Mg3N2 (Ia-3), Ru substituting for Mg, 1 in 24 by rev-vdW-DF2 (remark: doubtful: it includes the strain energy of another functional's geometry) → substitution energy 4.55 eV
MnCu₂Ga (#123), Sn replacing Ga (SnGa), 1 in 8 by GGA-PBEsol → substitution energy 0.57 eV
PtCuAl₆ (#47), Zn replacing Al (ZnAl) (site 1 of 3), 1 in 24 by HSE (remark: doubtful) → substitution energy 0.30 eV
TaNO (#12), Na replacing Ta (NaTa) (next to 4 N and 2 O), 1 in 16 by r²SCAN+rVV10 (remark: doubtful: the cell isn't fully relaxed) → substitution energy 7.40 eV
NaPbIrH6 (F-43m), Pt substituting for Ir, 1 in 4 by AM05 → substitution energy 1.08 eV
La₂ZnO₄ (#2), S replacing O (SO) (site 4 of 4), 1 in 16 by SevenNet-l3i5+D3(BJ) (machine-learned potential) → substitution energy 1.77 eV
CuCr2Te4 (I41/amd), Fe substituting for Cu, 1 in 4 by HSE → substitution energy -0.21 eV
Yb3Si5 (P31m), In substituting for Si (3-fold site), 1 in 15 by r²SCAN (remark: doubtful) → substitution energy 1.18 eV